Task: estimate the DFT-HSE06 result for a nearest-neighbor Y_La–Y_La pair in A-type La2O3 (charge -1, spin 1/2, about C1 symmetry, nucleus: La with 7 O at 2.36 to 2.89 Å, 3.73 Å from the atom with the most spin) (remark: the defect's images may have set the spin's place; the isotropic part lacks core polarization).
Answer: principal ¹³⁹La hyperfine coupling of smallest magnitude -9.17 MHz, principal ¹³⁹La hyperfine coupling of second-largest magnitude -17.7 MHz and lanthanum-139 principal hyperfine constant Azz (largest in magnitude) -19.5 MHz